DFT results

HSE06 predicts that a neutral N vacancy in In3GaN2As2 (Cmm2) (32-atom cell, from the pure elements) (remark: doubtful: it includes the strain energy of another functional's geometry) has an E_form of 0.10 eV.
PET-OMat-S (machine-learned potential) predicts that a neutral Ti-on-Te antisite in Hf3TiSe6Te2 (P2/m) (24-atom cell, from the pure elements) (remark: doubtful: it includes the strain energy of another functional's geometry) has an E_form of 2.31 eV.
SevenNet-0 (machine-learned potential) predicts that neutral H_i in Au2AgCuIn2 (#115) (pure-element reservoirs, 24-atom supercell) (remark: doubtful: it relaxed to a cell whose proportions differ from the given one's by over 8%) has an E_form of 0.59 eV.
LDA gives neutral Vac_P (site 6 of 7) in Al6BP7 (#160) (pure-element reservoirs, 42-atom supercell) (remark: doubtful: it includes the strain energy of another functional's geometry) an E_form of 4.27 eV.
r2SCAN predicts that neutral Ga_Hf in Hf3Co2Ga4 (#143) (pure-element reservoirs, 27-atom supercell) has an E_form of 1.95 eV.
PBEsol gives a neutral As vacancy in In3AlP2As2 (C2) (32-atom cell, from the pure elements) an E_form of 2.61 eV.
optB88-vdW predicts that neutral Va_Mo (site 2 of 3) in VMo3Ga2C2 (#156) (pure-element reservoirs, 32-atom supercell) (remark: doubtful: it includes the strain energy of another functional's geometry) has an E_form of 0.91 eV.
HSE06 predicts that neutral In_As in In4GaNAs4 (#82) (pure-element reservoirs, 30-atom supercell) (remark: doubtful: it includes the strain energy of another functional's geometry) has an E_form of 2.75 eV.
SevenNet-l3i5 (machine-learned potential) predicts that a neutral Cl vacancy (1-fold site) in K2NbCl6 (P4/mnc) (36-atom cell, from the pure elements) has an E_form of 2.16 eV.
r2SCAN predicts that neutral Vac_O (site 1 of 12) in CdGa5Al5O16 (#8) (pure-element reservoirs, 27-atom supercell) has an E_form of 4.27 eV.
PBEsol predicts that a neutral W vacancy (site 2 of 2) in NbW3Si8 (P4/mmm) (48-atom cell, from the pure elements) has an E_form of 3.75 eV.
r²SCAN+rVV10 predicts that neutral Vac_Lu (site 1 of 3) in Lu5Sn3O (#69) (pure-element reservoirs, 36-atom supercell) has an E_form of 1.93 eV.
r2SCAN predicts that a neutral Cu vacancy (8-fold site) in AgCu2Al (P4mm) (32-atom cell, from the pure elements) has an E_form of 0.81 eV.
r²SCAN+SOC predicts that neutral Vac_Si in Ti3Ta3C4Si2 (#164) (pure-element reservoirs, 48-atom supercell) (remark: doubtful: it includes the strain energy of another functional's geometry) has an E_form of 1.75 eV.
r2SCAN predicts that neutral Vac_O (next to 3 Mo) in Ni2Mo3O8 (#186) (pure-element reservoirs, 26-atom supercell) has an E_form of 4.77 eV.
r2SCAN predicts that neutral Cu_In in CuInAl4O8 (#216) (pure-element reservoirs, 56-atom supercell) has an E_form of 1.20 eV.
PBEsol gives neutral Vac_Ni (5-fold site) in MgLa2Ni3Sb4 (#115) (pure-element reservoirs, 30-atom supercell) an E_form of 0.47 eV.
r²SCAN+rVV10 gives a neutral Cd vacancy (site 3 of 3) in Cd3ZnSe3Te (Pmm2) (32-atom cell, from the pure elements) (remark: doubtful: it includes the strain energy of another functional's geometry) an E_form of 3.64 eV.
HSE06 gives neutral H_i in Sn3Ge3Se2Te4 (#1) (pure-element reservoirs, 24-atom supercell) (remark: doubtful: it includes the strain energy of another functional's geometry) an E_form of 1.33 eV.
MACE-MPA-0 (machine-learned potential) gives a neutral In vacancy (5-fold site) in CaPd2In7 (I4/mmm) (30-atom cell, from the pure elements) an E_form of 0.96 eV.
HSE06 gives neutral Vac_O (4-fold site) in ordered SrZr0.5Ti0.5O3 (#12) (pure-element reservoirs, 30-atom supercell) (remark: doubtful: it includes the strain energy of another functional's geometry) an E_form of 6.60 eV.
HSE06 predicts that neutral In_As (site 4 of 7) in In5Ga2As7 (#1) (pure-element reservoirs, 28-atom supercell) (remark: doubtful: it includes the strain energy of another functional's geometry) has an E_form of 2.70 eV.
BEEF-vdW gives a neutral Pd interstitial in Pd3S8 (R-3) (33-atom cell, S-rich) (remark: doubtful: it includes the strain energy of another functional's geometry) an E_form of 0.20 eV.
LDA gives neutral He_i in Y2SSe2 (#63) (pure-element reservoirs, 30-atom supercell) (remark: doubtful: it includes the strain energy of another functional's geometry) an E_form of 0.66 eV.